Calculated properties

At the r²SCAN+rVV10 level, antipolar orthorhombic Pbca ZrO2 with a magnesium cation fraction of 6.25% and a compensating oxygen-vacancy concentration of 3.12% of O sites (+2% biaxial strain relative to the polar phase's (111) plane, lowest-energy orientation for this phase, one Zr30Mg2O62 SQS cell) shows an effective coordination number of Mg of 5.6, a mean bond length of magnesium atoms of 2.143 Å, an effective coordination number of Zr of 6.6, a mean bond length of zirconium atoms of 2.154 Å, an effective coordination number of O of 3.4 and a mean bond length of oxygen atoms of 2.153 Å.